Calculated properties

1. strontium palladium bismuth oxide SrPdBi2O6 (R3, no. 146), Bi-site Sb (SbBi) (site 2 of 2), 1 in 8: PET-OMat-S+D3(BJ) (machine-learned potential) ΔE_sub 0.23 eV